Simulation summary

| compound | symmetry | case | method | remark | result | observed |
|---|---|---|---|---|---|---|
| B/P co-doped amorphous silica (3 B and 2 P per 14 Si, Si28B6P4O75 supercell) | - | one NH3 molecule, most stable location in one simulation box, center-to-nearest-atom distance in undisturbed glass: 2.27 Å, shortest contact: N···B 1.67 Å | r2SCAN+rVV10 | not checked against measurements; the glass is a bond-switching model | ΔE_sol (free gas → dissolved state, negative if exothermic) -0.97 eV; solution-energy zero-point correction ΔE_ZPE 0.17 eV | - |
| the gas-phase dissociation Ni(CO)3(CNMe) → Ni(CO)3 + CNMe | - | CNMe: methyl isocyanide | PBE0-D3(BJ)//ωB97X-D3(BJ) | not checked against measurements | bond dissociation energy at 0 K 1.27 eV | - |
| t-phase ZrO2 (space group P42/nmc) with 6.25 cation% Ce | - | polar-phase (111) in-plane lattice, ε∥ = +3%, this phase in its lowest-energy epitaxial orientation, single quasirandom Zr30Ce2O64 supercell | GGA-PBEsol | the same calculation in r2SCAN+rVV10 missed its lab check; the tetragonal cell is distorted, and is tetragonal only on average | ⟨ε^S⟩, static relative permittivity 32.5; static relative permittivity perpendicular to the film plane, strain held fixed, 4-fold axis inclined about 55° to the normal 28.1; smallest principal value of εr^S (static) 22.5; second-largest principal static permittivity at constant strain 32.9; largest principal static dielectric constant at fixed strain 42.1 | - |
| low-density amorphous structure of InGaZnO4 at 5.24 grams per cubic centimetre | - | Zn atom (bonded to 4 O; 3.16 Å from the defect) at an O vacancy holding one H (charge -1; as H on metal; the missing O was bonded to 1 In, 1 Ga and 1 Zn; nearest metals In at 1.5 Å, Ga at 1.7 Å, Zn at 1.9 Å, Zn at 3.4 Å and Zn at 3.4 Å) | LAK on r2SCAN geometries | such values missed their lab check; a learned potential made the glass; metals trap two of the electrons, and in HSE06 such forms are almost never as stable as charge +1 | ⁶⁷Zn quadrupole coupling constant (C_Q) -16.9 MHz | - |
| clean Cu(111) surface | - | tetrakis(ethylmethylamido)hafnium adsorbed on a full inhibitor layer of 3-hexyne (bound by hexyne → C6H9* + ½ H2; 2.7 per nm²), less one molecule per cell,, 1.48 nm² supercell, gas pressure 10 Pa | transition-state theory on rev-vdW-DF2//r2SCAN+rVV10 | not checked against measurements; with estimated vibrations | log10(θ) at adsorption-desorption equilibrium for the intact molecule, 250 °C, reactions ignored -8.7 | - |
| Cl atom transfer from adsorbed Al(C2H5)2Cl to the Al-terminated RuAl(100) surface, leaving Al(C2H5)2* | - | - | RPBE//rev-vdW-DF2 | the saddle has no imaginary mode on a rigid slab | energy barrier for the surface reaction from the adsorbed initial state 0.44 eV; TS energy vs. gas-phase reactant -0.32 eV | - |
| α-cristobalite SiO2(101) with 4.9 Si-CH3 per nm² | - | O atom (in CO2; bonded to C) of reacted CO2 (turned into C2H3O2 (with CH3 from the slab, on Si)), coverage 0.61 per nm² | PBEsol ΔSCF on r2SCAN+rVV10 geometries | its lab check passed, but had no case like this; other products may be lower | O 1s XPS binding energy referred to the vacuum level of the surface before adsorption and calibrated to a single measured peak 537.02 eV; XPS chemical shift of O 1s from the substrate component 0.22 eV | - |
| monoclinic YAl3N4 | Cm | Co_Al defect, ordered alloy, Wyckoff position 2a, coordinated by 4 N at an average distance of 1.96 Å, chemical potentials referenced to the elemental phases | HSE06 | a hybrid suits this metal reservoir poorly; not checked against measurements | formation energy at the VBM for charge state -3 12.18 eV | - |
| orthorhombic Ca3Rh8B6 | Fmmm | structure optimized with r2SCAN, axes chosen so that c > b > a | LAK + Boltzmann transport with a constant mean free path | the same calculation in r2SCAN missed its lab check | Hall carrier concentration nH at 295 K (from the magnitude of the mean RH) 1.77 ×10²² cm⁻³; ratio of Hall mobility to mean free path (in nm) at 295 K 1.58 cm2/V·s | - |
| gas-phase reaction SiCl3(NiPr2) → SiHCl3 + iPrN=CMe2 | - | - | r2SCAN-D4//PBE0-D3(BJ) | not checked against measurements | Δ‡H at 298 K (one step) 253.3 kJ mol⁻¹ | - |
| INT2 for Si–O bond cleavage in SiF3-OSi(OH)F2 (SiO2 cluster model) by aqueous OH⁻ | - | 3 further explicit waters, etchant at 1 mol/L, associative path; at this point: adduct | ωB97M-V/SMD//B3LYP-D4 | - | Wiberg index of the scissile Si–O bond to the leaving group 0.64; central Si atomic charge (IAO) 2.02 e; charge of the departing O atom in the intrinsic atomic orbital basis -1.03 e | - |
| gaseous MoMe3 | - | name: trimethylmolybdenum | ωB97M-V//ωB97X-D3(BJ) | - | ground-state 2S + 1 value 4 | - |
| polar orthorhombic (Pca2_1) HfO2, Y on 12.5% of cation sites, Ce on 6.25% of cation sites, compensating O vacancies on 3.12% of O sites | - | zero stress, one Hf26Y4Ce2O62 special quasirandom structure (SQS) | HSE06 | not checked against measurements; the polar phase is strongly distorted | lattice constant a 5.238 Å; unit-cell dimension along the b axis 5.119 Å; c-axis length 5.131 Å | - |
| Sn substituting for Al at the (211) twin boundary in θ-CuAl2 | - | one Al atom replaced by solute per 0.74 nm² of GB, 3.3 Å from the boundary plane | r²SCAN | not checked against measurements | E_seg relative to a substitutional site in bulk CuAl2 (negative if bound) -0.01 eV | - |
| CsCl-type LuMg | - | - | r²SCAN | - | a 3.717 Å | a = 3.7 Å (CsCl type) |
| gas-phase dissociative ionization e⁻ + Me2C=CH2 → CH3CCH2 + CH3⁺ + 2 e⁻ | - | parent molecule: isobutene | PBE0-D3(BJ)//ωB97X-D3(BJ) | - | thermodynamic energy threshold E_thr at 0 K 14.09 eV | - |
| a 4-atom Sn cluster on Ru(0001), with a quarter layer of O in hcp hollows (2×2) | - | lowest form found, unreacted with the surface | RPBE | the same calculation in r2SCAN+rVV10 missed its lab check | energy per atom to break the cluster up completely into isolated adatoms on the surface -0.09 eV; E_detach (one atom to an isolated adatom) -0.38 eV; Eb/n relative to isolated gas-phase atoms (positive = bound) 3.37 eV; ΔE of fission into supported clusters of size 2 and 2 0.05 eV | - |
| O interstitial in an amorphous In-Ga mixed oxide (In:Ga = 2:1 by moles of metal) | - | site geometry at q = 0: peroxide, O(1)–In 2.12, 2.19 Å, O(2)–In 2.22, 2.25, 2.35 Å | r²SCAN | a learned potential made the glass; not checked against measurements, and a related check on crystals missed; the RPA puts such levels lower in energy; one site in one model | (2-/0) CTL below the CBM 0.64 eV | - |
| t-phase HfO2 (space group P42/nmc) with 6.25 cation% Ti | - | polar-phase (111) in-plane lattice, ε∥ = 0%, this phase in its lowest-energy epitaxial orientation, single quasirandom Hf30Ti2O64 supercell | HSE06 on r2SCAN+rVV10 geometries | not checked against measurements | calculated bandgap energy (counting any defect levels) 5.21 eV | - |
| alpha-Al2O3 | R-3c | interstitial Pt, in its lowest form at each charge | r²SCAN | not checked against measurements | ΔV_rel (q = +2, EF = EV) 21.4 Å3; relaxation volume in charge state +2 with the Fermi level at the conduction band minimum 37.4 Å3; formation energy shift per percent of tensile biaxial (001) strain, q = +2, at EF = EV -265 meV/%; strain derivative of the defect formation energy for uniaxial stress along [100] (tensile strain positive), charge state +2, EF at the VBM, minimum over defect orientations -152 meV/%; formation energy change per unit tensile strain under [100] uniaxial stress, highest value over orientations, q = +2, EF at the valence band maximum -52 meV/% | - |
| amorphous multicomponent oxide with In, Ga and Zn cations in a mole ratio of 3:1:2 | - | O atom (bonded to 2 Ga and 1 Zn; 2.80 Å from the defect) at an O vacancy holding one H (charge +1; as H on metal; the missing O was bonded to 1 In, 1 Ga and 2 Zn; nearest metals Ga at 1.7 Å, In at 2.2 Å, Zn at 2.9 Å, Zn at 3.0 Å and Zn at 3.0 Å) | LAK on r2SCAN geometries | such values missed their lab check; a learned potential made the glass; includes a lasting rearrangement of the glass | NQCC C_Q for ¹⁷O 4.01 MHz | - |
| bare TiN(100) | - | reaction [C4H7O]* + Ru(PhEt)(Et-chd) → [C4H7O]Ru(PhEt)* + Et-chd (Ru(PhEt)(Et-chd) = (1-ethyl-1,4-cyclohexadiene)(ethylbenzene)ruthenium) at a full inhibitor layer of butanal (bound by butanal → C4H7O* + ½ H2; 5.6 per nm²), 1.78 nm² cell, gas at 10 Pa | transition-state theory on rev-vdW-DF2//r2SCAN+rVV10 | not checked against measurements; from a constrained structure, not a true saddle; its electronic state is in doubt; the final products' energy is unknown; with estimated vibrations | log10(net TOF / s⁻¹) at 150 °C, without competing reactions -59.2; log10(net TOF / s⁻¹) at 250 °C, without competing reactions -48.2; log10(net TOF / s⁻¹) at 350 °C, without competing reactions -40.6 | - |
| zinc-blende InP | F-43m | As_In defect, neutral defects, 1 × 10²⁰ cm⁻³, 300 K, RTA | HSE06 (partly with r2SCAN force constants) + T-matrix and Boltzmann transport | the same calculation in r2SCAN missed its lab check; from a small supercell, whose images affect the defect strongly | upper cutoff frequency for 50% of the cumulative phonon thermal conductivity 1.3 THz; phonon MFP at 50% thermal conductivity accumulation 140 nm | - |
| gas-phase reaction SiMe3(iPr-amd) → SiMe3 + iPr-amd | - | iPr-amd: N,N'-diisopropylacetamidinato | PBE0-D3(BJ) | - | shortest Si–N bond distance to the departing ligand in the reactant 1.792 Å; longest silicon-nitrogen distance to the departing ligand in the reactant 2.658 Å; total Wiberg-Mayer bond order to the leaving ligand 0.83; k_rel (relaxed force constant) of the bond undergoing dissociation 299 N/m; total Bader charge of the departing ligand in the reactant complex -0.78 e; electronic dissociation energy to frozen fragments 431 kJ mol⁻¹ | - |
| isolated neutral O–Rh atom pair | - | state: lowest found, energy reference: free atoms | scalar-relativistic MP2 | not checked against measurements | pair potential V(r) at r = 1.3 Å 1.687 eV; pair potential V(r) at r = 1.4 Å -2.122 eV; pair potential V(r) at r = 1.5 Å -4.191 eV | - |
| Be-Sn co-doped wurtzite GaN with 12.5% Be and 12.5% Sn on the cation sites | - | zero stress, one Ga36Be6Sn6N48 special quasirandom structure (SQS) | HSE06 | not checked against measurements | c-axis longitudinal speed of sound under open-circuit conditions 7.82 km s⁻¹ | - |
| β-Si3N4 | - | Na_Si defect, in the q = -3 charge state | GGA-PBEsol | its small supercell probably lowers the symmetry | d_Na–N (2 nearest N) 2.05 Å; force constant k of the Na–N stretch (2 nearest N atoms) 8.2 eV/Å²; Na–N distance (3rd nearest N atom) 2.07 Å; Na–N stretching force constant for the 3rd nearest N atom 7.6 eV/Å²; interatomic distance r(Na–N) to the 4th closest N atom 2.09 Å; spring constant along the line from sodium to the 4th closest nitrogen atom 7.1 eV/Å² | - |
| gas-phase reaction SnMe3(CF3) → SnMe2(CF3) + Me | - | - | a collision-limit estimate on ωB97M(2)//PBE0-D3(BJ) | not checked against measurements | log₁₀ of the upper-bound high-pressure-limit rate coefficient in s⁻¹ at 200 °C -14.4; log₁₀ of the upper-bound high-pressure-limit rate coefficient in s⁻¹ at 300 °C -8.6; log₁₀ of the upper-bound high-pressure-limit rate coefficient in s⁻¹ at 400 °C -4.6 | - |
| planar-constrained hexagonal h-Al0.75Sc0.25N with 33.3% of the cations replaced by Ga | - | zero stress, one Al20Ga16Sc12N48 special quasirandom structure (SQS) | r2SCAN+rVV10 | - | lattice constant a 3.404 Å; c-axis length 4.386 Å | - |
| H-passivated Ge(100)-2×1 surface made up of H–Ge–Ge–H dimers | - | band of the rock of CH3 bonded to N (the 2nd highest in wavenumber of 3 such; one mode per cell) at the reacting site after the step Ge-H* + SiMe3(NMe2) → Ge-NMe2* + SiHMe3, cell covering 1.3 square nanometres | GGA-PBEsol | not checked against measurements; the product may have lower forms | infrared intensity I⊥ (per cell, field perpendicular to the surface plane) 1.7 km/mol | - |
| reactant complex of the gas-phase abstraction Pt(MeCp)(CH3)3 + H → Pt(MeCp)(CH2)(CH3)2 + H2 | - | spin multiplicity 2 | r2SCAN-D4//ωB97X-D3(BJ) | not checked against measurements | relative enthalpy ΔH at 298 K (isolated reactants taken as zero) -1.9 kJ mol⁻¹ | - |
| nitrogen incorporated in place of oxygen in an amorphous In-Ga-O network (In-to-Ga ratio of 1 to 2) | - | at an O site with original bond lengths of 1.90, 1.90 and 1.97 Å (Ga–O) and 2.54 Å (In–O) | HISS | a learned potential made the glass; not checked against measurements, and a related check on crystals missed; one site in one model | (1-/1+) CTL below the CBM 1.91 eV; (1-/1+) CTL above the VBM 2.09 eV | - |